First-principles data

Within PET-OMAD-S (machine-learned potential), CuZnH<sub>2</sub> in P4/mmm, No. 123 is found to have an energy of formation of 0.46 eV/atom.
SnSi5Ge6 in Cm (+1.2% uniaxial strain along [100]) was studied in PET-OMAD-S (machine-learned potential), where its energy relative to the unstrained cell equals 1.072 meV/atom and its uniaxial stress, positive in tension equals 1.334 GPa.